{"formula": "GaPd2La", "sg": "R-3m", "case": "keeping the LaNi2Ga lattice", "xc": "DFT (PBEsol)", "softest optical mode frequency at q = 0 (negative if unstable) [cm^-1]": 112.6}